Computed values

According to r²SCAN+rVV10, manganese selenide (space group P4/nmm) has an electron density of states mass of 2.1 m_e, an effective density of conduction states at 300 K of 7.5e+19 per cm³, a distance to the next conduction band of its spin of 0.00 eV, a hole mass of 0.91 m_e, a hole density of states mass of 1.5 m_e and an effective density of valence states at 300 K of 4.5e+19 per cm³.

According to r2SCAN, recoil-free γ-ray resonance absorption by europium-151 in EuIr₂B₂ (space group Fddd) has an isomer shift against EuF3 (Eu) of -7.6 mm/s, a quadrupole coupling (Eu) of 15.40 mm/s, a field gradient Vzz (Eu) of 12.3 ×10²¹ V/m² and a field gradient's asymmetry (Eu) of 0.10.

According to r²SCAN+U, Cr2P5O16 (space group P2/c) has an electrons per atom (filled shells, Cr 3d) of 3.9, a band centre from the valence band top (filled shells, Cr 3d) of -2.78 eV, an electrons per atom (filled shells, P 3p) of 1.0, a band centre from the valence band top (filled shells, P 3p) of -6.18 eV, an electrons per atom (filled shells, O 2p) of 4.9 and a band centre from the valence band top (filled shells, O 2p) of -3.75 eV.

According to r2SCAN, CaPbCr2O8 (space group P-3m1) has a calculated band gap of 2.59 eV.